First-principles data

A 2D form of ordered PbSe₀.₅Te₀.₅ (on the lattice of Sn2SeTe) was studied in DFT (PBEsol) (remark: doubtful), where its E_vac − E_CBM equals 3.6 eV.

Within PBEsol+D3(BJ), a sheet of BiSbTe3 (+2% uniaxial strain along a shortest lattice vector) is found to have an E_vac − E_CBM of 4.5 eV.